DFT results

| Formula | Case | Functional | Remark | d_min(Cl_ads–Cu_surf) [Å] | Longest Cl–Cu(surf) bond length [Å] | Height along the surface normal, measured from the adsorbate-free slab's topmost heavy atom [Å] |
|---|---|---|---|---|---|---|
| bare Cu(111) surface | Cl atom (bonded to 3 Cu of the surface) of reacted SiMe2Cl2 (split into C2H6ClSi (on Cu) and Cl (on Cu)), coverage 1.14 per nm² | r2SCAN+rVV10 | other products may be lower | 2.38 | 2.39 | 1.9 |